Simulation summary

| Compound | Theory | Remark | Valence-band edge of the film above that of the substrate [eV] | Conduction-band edge of the film above that of the substrate [eV] |
|---|---|---|---|---|
| film of trigonal CaO2H2(0001) on tetragonal CuGaS2(101) | r²SCAN+rVV10 with HSE06 band edges | - | -1.54 | 2.42 |
| film of cubic perovskite RbCaF3(100) on trigonal Ho2O2Se(0001) | r²SCAN+rVV10 with HSE06 band edges | 4f levels left out | -5.24 | 0.512 |
| film of cubic KCl(100) on cubic CsF(100) | r²SCAN+rVV10 with HSE06 band edges | - | 1.59 | 0.843 |
| film of vacancy-ordered double perovskite Cs2ZrCl6(110) on cubic Lu2Ti2O7(110) | r²SCAN+rVV10 with HSE06 band edges | - | -1.03 | -0.378 |
| film of orthorhombic SrSnO3(010) on cubic Ba2MgWO6(100) | r²SCAN+rVV10 with HSE06 band edges | - | 0.228 | -0.487 |
| film of α-Ge3N4(10-10) on cubic Ge(110) | r²SCAN+rVV10 with HSE06 band edges | - | -1.38 | 1.77 |
| film of cubic Cu3TaSe4(110) on cubic ZnGa2O4(110) | r²SCAN+rVV10 with HSE06 band edges | - | 3.14 | 1.11 |
| film of B1 LiF(100) on tetragonal BaTe3(001) | r²SCAN+rVV10 with HSE06 band edges | - | -3.52 | 6.95 |
| film of cubic BaF2(110) on cubic RbH(100) | r²SCAN+rVV10 with HSE06 band edges | - | -4.43 | 0.500 |
| Pnma CaMnO3(001) on Fm-3m CaF2(110) | r²SCAN+rVV10 with HSE06 band edges | - | 2.63 | -4.95 |
| film of cubic ZnTe(110) on orthorhombic CsS(101), coincidence cell 2 | r²SCAN+rVV10 with HSE06 band edges | - | -1.35 | -2.02 |
| I-42d MgGeAs2(100) on P21/c Ba2TiO4(010) | r²SCAN+rVV10 with HSE06 band edges | - | 2.55 | -1.70 |
| film of cubic CaS(100) on monoclinic In2Ge2O7(110) | r²SCAN+rVV10 with HSE06 band edges | - | 2.12 | 1.63 |
| film of cubic KBr(100) on cubic InSb(100) | r²SCAN+rVV10 with HSE06 band edges | - | -3.28 | 2.15 |
| film of high-temperature hexagonal BaAl2O4(0001) on hexagonal WSe2(0001) | r²SCAN+rVV10 with HSE06 band edges | - | -1.45 | 2.77 |
| P63/mmc BN(0001) on F-43m CdS(111)A, fit 2 | r²SCAN+rVV10 with HSE06 band edges | - | -0.855 | 2.55 |